{"formula": "Ag2HgSnS2Te2", "sg": "Fmm2", "xc": "PBEsol", "elastic Debye temperature θD [K]": 153.2}
{"formula": "RbCa2TaO5", "sg": "Immm", "xc": "HSE06", "computed VBM–CBM gap [eV]": 4.8}
{"formula": "ScPt2Ni", "sg": "P4/mmm", "xc": "PBEsol+DMFT", "computed VBM–CBM gap [eV]": 0.0}
{"formula": "MgSc3N", "sg": "Pm-3m", "xc": "HSE06", "lowest optical phonon frequency at Γ (imaginary shown as negative) [cm^-1]": 197.6}
{"formula": "CdSn3Te4", "sg": "P4/mmm", "xc": "r2SCAN", "crystal density [g/cc]": 6.512, "mean distance to the closest neighbouring atom [angstrom]": 3.104, "lattice parameter a [angstrom]": 4.452, "lattice parameter c [angstrom]": 12.60, "average Te-site bond length (6 nearest neighbors) [angstrom]": 3.148}
{"formula": "CuAg3Zn4", "sg": "P4/mmm", "xc": "r2SCAN", "crystal density [g/cc]": 9.135, "mean distance to the closest neighbouring atom [angstrom]": 2.658, "lattice parameter a [angstrom]": 2.980, "average Cu-site bond length (12 nearest neighbors) [angstrom]": 2.680}
{"formula": "CsSnFBr2", "sg": "P2_1/m", "case": "at 1.5 GPa", "xc": "MACE-MPA-0 (machine-learned potential)", "remark": "without LO-TO splitting", "highest Γ-point phonon frequency [cm^-1]": 413}
{"formula": "K2PtSe2", "sg": "Immm", "case": "+2.25% shear strain between [100] and [010]", "xc": "r2SCAN", "remark": "without LO-TO splitting", "highest Γ-point phonon frequency [cm^-1]": 216}
{"formula": "MnWPt10", "sg": "C2/m", "xc": "MACE-MPA-0 (machine-learned potential)", "remark": "not the ground state", "volume per atom [A^3/atom]": 15}
{"formula": "Mg2CdSe2Te", "sg": "Cmc21", "case": "-3% uniaxial strain along [100]", "xc": "r2SCAN", "E(ε) − E(0) [meV/atom]": 3.768, "longitudinal stress in uniaxial tension (+) or compression (−) [GPa]": -1.395}
{"formula": "CaAu2AgZn2", "sg": "P-3m1", "xc": "PBEsol", "enthalpy of formation [eV per atom]": -0.4}
{"formula": "Sc2TeS", "sg": "R3m", "case": "+1% biaxial strain in the (11-20) plane", "xc": "PBEsol", "average Fermi velocity [10⁵ m/s]": 2.906, "E(ε) − E(0) [meV/atom]": 2.326, "mean in-plane stress σ∥ (positive = tensile) [GPa]": 1.802}
{"formula": "Ga3Al5P8", "sg": "R3m", "xc": "PET-OMAD-S (machine-learned potential)", "isotropic average of the lattice thermal conductivity tensor at 300 K [W m⁻¹ K⁻¹]": 36.71, "lattice thermal conductivity κ⊥ (normal to c) at 300 K [W m⁻¹ K⁻¹]": 42.19, "κph ∥ c at 300 K [W m⁻¹ K⁻¹]": 25.75, "average lattice thermal conductivity of the isotopically pure crystal at 300 K [W m⁻¹ K⁻¹]": 37.37}
{"formula": "MgHfGa2", "sg": "P4/mmm", "xc": "PBEsol", "electronic density of states near the Fermi level (within about 0.2 eV) [states/eV per atom]": 0.341, "average Fermi velocity [10⁵ m/s]": 7.198, "VRH shear modulus G [GPa]": 61.33, "Young's modulus (Voigt–Reuss–Hill average) [GPa]": 151.6, "elastic stiffness c11 [GPa]": 162.6, "elastic stiffness c12 [GPa]": 48.70}
{"formula": "Pt6InGe", "sg": "P4/mmm", "xc": "PBEsol", "B0 [GPa]": 236}
{"formula": "CoNi2Pd", "sg": "R-3m", "xc": "PET-OMat-S (machine-learned potential)", "volume per atom [A^3/atom]": 12}